DFT results

## Ag1 F6 Sn1 Tl1 (space group P312, #149), neutral Ar interstitial defect (Ar_i), supercell size: 27 atoms
GGA-PBEsol results
calculated maximum bandgap in the neighbourhood of the Fermi energy: 2.477 eV
calculated HOMO-LUMO gap: 2.477 eV

## Al4 As1 Ga2 Sb5 (space group C2, #5), Te incorporated on the Sb sublattice (Te_Sb) (site 2 of 5), 1 in every 15 substituted
r²SCAN+rVV10 results
calculated maximum bandgap in the neighbourhood of the Fermi energy: 0.691 eV
calculated HOMO-LUMO gap: 0.000 eV